Simulation summary

Calculations on PaO2Br in Cmcm, orthorhombic with hybrid DFT (HSE06) yield a computed bandgap of 3.84 eV.
With DFT (r2SCAN), we obtain for La2AgRuO6 in P21/c a crystal density of 7.01 g/cc, an E_hull (compound itself excluded from the hull) of 10 meV atom⁻¹ and an energy of cohesion of 5.75 eV/atom.
Experiment gives BaF2 (Pnma) a density of 5.409 g/cm³ (orthorhombic). Experiment gives BaF2 (Fm-3m) a cohesive energy of 366.7 kcal/mol. Calculations on orthorhombic BaF2 in Pnma, orthorhombic with DFT-PBE yield a crystal density of 5.23 g/cc, an E_hull (compound itself excluded from the hull) of 41 meV atom⁻¹ and an energy of cohesion of 5.25 eV/atom.
Calculations on CuTl2LiS2 in P-4m2, tetragonal with DFT (r2SCAN) yield a crystal density of 6.96 g/cc, an E_hull (compound itself excluded from the hull) of 14 meV atom⁻¹ and an energy of cohesion of 3.24 eV/atom.
Experimentally, Al4C3 (R-3m) has a bulk modulus of 233 GPa. With DFT-PBE, we obtain for rhombohedral Al4C3 in R-3m, rhombohedral a B0 of 159 GPa.
Calculations on Pt3Rb2Se4 in Fmmm, orthorhombic with DFT (r2SCAN) yield a crystal density of 7.09 g/cc, an E_hull (compound itself excluded from the hull) of 5 meV atom⁻¹ and an energy of cohesion of 3.98 eV/atom.
Calculations on CaMnP2O7 in P-1 with r2SCAN+U yield a degree of spin polarisation of a current flowing in the best direction of 0.0 %, a maximum altermagnetic spin splitting of 0.00 eV and an average altermagnetic spin splitting of 0.000 eV.
With DFT (r2SCAN), we obtain for Ba2AuBi in Cmcm a magnetic moment of 0.00 μ_B/atom.
With DFT-PBE, we obtain for ScTiN2 in I41/amd a crystal density of 4.82 g/cc, an energy of cohesion of 6.79 eV/atom and a density of states at the Fermi energy of 0.34 per eV per atom.
With DFT (r2SCAN), we obtain for PdRhCo6 in P-6m2, hexagonal a magnetic moment of 1.54 μ_B/atom.
With hybrid DFT (HSE06), we obtain for Tl3NaSe4 in P4/nbm, tetragonal a computed bandgap of 1.33 eV.
Calculations on PdK2Rb2H4 in I4/mmm, tetragonal with r2SCAN+rVV10 yield a volume of 22.7 Å³ per atom.